Simulation summary

Y2ZnAlC in P4/mmm by DFT (PBEsol) (remark: without LO-TO splitting) -> highest zone-center phonon frequency 835 cm-1
ordered HgSe0.2Te0.8 in R3m by Stillinger-Weber (force field) (remark: without LO-TO splitting) -> highest zone-center phonon frequency 202 cm-1